First-principles data

crystal  symmetry  theory  E_form [eV/atom]
HfSnO4  C2/m  BEEF-vdW  -2.37
LaTiPd2  P4/mmm  DFT (PBEsol)  -0.57
Ag3In2GaS6  C2/m  r2SCAN meta-GGA  -0.53
Ta₂Hf₂CN  Cmmm, no. 65  HSE06 hybrid DFT  -0.85